Computed values

Task: estimate the r²SCAN+rVV10 result for BaZnGeSe4 (Ama2, #40).
Answer: energy separation between the two highest valence bands 0.00 eV

Task: estimate the r2SCAN meta-GGA result for BaCeW2N6 (Amm2, #38).
Answer: energy separation between the two highest valence bands 0.61 eV

Q: What does r²SCAN+rVV10 give for Sr3AsN (C2/m, #12)?
A: The energy separation between the two highest valence bands is 0.49 eV.

Task: estimate the r²SCAN+rVV10 result for NaTlB2Cl8 (R-3, #148).
Answer: energy separation between the two highest valence bands 0.00 eV

Task: estimate the r²SCAN+rVV10 result for C18H16B2F8N4 (P-1, #2).
Answer: energy separation between the two highest valence bands 0.33 eV

Task: estimate the r2SCAN meta-GGA result for KLiHgS2 (I-4m2, #119).
Answer: energy separation between the two highest valence bands 0.09 eV

Task: estimate the r²SCAN+rVV10 result for K2TlAsBr6 (R3, #146).
Answer: energy separation between the two highest valence bands 1.40 eV

Q: What does r²SCAN+rVV10 give for C10H4F2 (P2_1/c, #14)?
A: The energy separation between the two highest valence bands is 0.00 eV.

Q: What does r²SCAN+rVV10 give for C7H3N4I (P2_1, #4)?
A: The energy separation between the two highest valence bands is 0.22 eV.

Task: estimate the r²SCAN+rVV10 result for TlPbSeCl (R3m, #160).
Answer: energy separation between the two highest valence bands 1.36 eV

Task: estimate the r2SCAN meta-GGA result for Rb2H7P3O9 (P-1).
Answer: energy separation between the two highest valence bands 0.00 eV

Q: What does r2SCAN meta-GGA give for Cu4Zr7S16 (R3m, #160)?
A: The energy separation between the two highest valence bands is 0.00 eV.